Simulation summary

formula  space group  method  shear modulus [GPa]  Young's modulus [GPa]
Ca3Sn2As2Se2  P-3m1  r2SCAN  35  85